According to LAK on r²SCAN geometries, an O atom (bonded to 2 In and 1 Ga; 2.68 Å from the defect) at interstitial H (charge -1; as H on metal; nearest metals Zn at 1.7 Å, In at 1.8 Å, Zn at 2.9 Å, In at 3.2 Å and Ga at 3.3 Å) in low-density a-InGaZnO4 (ρ = 4.75 g/cm³) (remark: such values missed their lab check; a learned potential made the glass; usually not the lowest form at this charge) has a ¹⁷O quadrupolar coupling constant C_Q of 4.95 MHz.

According to r2SCAN meta-GGA, an O atom (bonded to 1 In and 3 Zn; 3.27 Å from the defect) at interstitial H (charge +1; as a hydroxyl; nearest metals Zn at 2.4 Å, Zn at 2.4 Å, In at 2.5 Å, Zn at 2.8 Å and In at 2.9 Å) in amorphous indium gallium zinc oxide with an atomic ratio of In:Ga:Zn = 5:1:6 (remark: such values missed their lab check; a learned potential made the glass) has a ¹⁷O quadrupolar coupling constant C_Q of -2.73 MHz and an electric-field-gradient (EFG) asymmetry η of 0.76.

According to LAK on r²SCAN geometries, an O atom (bonded to 4 In; 3.07 Å from the defect) at interstitial H (charge -1; as H on metal; nearest metals Zn at 1.5 Å, Ga at 2.1 Å, In at 2.6 Å, In at 3.2 Å and Ga at 3.5 Å) in amorphous indium gallium zinc oxide with an atomic ratio of In:Ga:Zn = 2:1:1 (remark: such values missed their lab check; a learned potential made the glass; usually not the lowest form at this charge) has a ¹⁷O quadrupolar coupling constant C_Q of 2.15 MHz.

According to r2SCAN meta-GGA, an O atom (bonded to 3 Zn; to 4 Zn without the defect; 3.34 Å from the defect) at an O vacancy holding one H (charge -1; as H on metal; the missing O was bonded to 1 Ga and 2 Zn; nearest metals Zn at 1.6 Å, Zn at 1.7 Å, Zn at 2.1 Å, Zn at 2.2 Å and Zn at 3.3 Å) in amorphous indium gallium zinc oxide with an atomic ratio of In:Ga:Zn = 1:1:4 (remark: such values missed their lab check; a learned potential made the glass; it may ionize in a larger cell; metals trap two of the electrons, and in HSE06 such forms are almost never as stable as charge +1; includes a lasting rearrangement of the glass) has a ¹⁷O quadrupolar coupling constant C_Q of 4.34 MHz and an electric-field-gradient (EFG) asymmetry η of 0.54.

At the LAK on r²SCAN geometries level, an O atom (bonded to 2 Ga and 1 Zn; 3.17 Å from the defect) at interstitial H (charge +1; as a hydroxyl; nearest metals Ga at 2.3 Å, Ga at 2.4 Å, Zn at 2.4 Å, Ga at 2.7 Å and Ga at 2.8 Å) in amorphous ternary oxide containing gallium and zinc in a mole ratio of 5 to 1 (remark: such values missed their lab check; a learned potential made the glass) shows a ¹⁷O quadrupolar coupling constant C_Q of 5.27 MHz.

According to LAK on r²SCAN geometries, an O atom (bonded to 2 Ga and 1 Zn; 2.55 Å from the defect) at an O vacancy holding one H (charge +1; as H on metal; the missing O was bonded to 2 In, 1 Ga and 1 Zn; nearest metals In at 2.1 Å, In at 2.2 Å, Ga at 2.2 Å, Zn at 2.6 Å and Zn at 3.6 Å) in amorphous In-Ga-Zn oxide (In:Ga:Zn = 1:3:2) (remark: such values missed their lab check; a learned potential made the glass) has a ¹⁷O quadrupolar coupling constant C_Q of -4.35 MHz.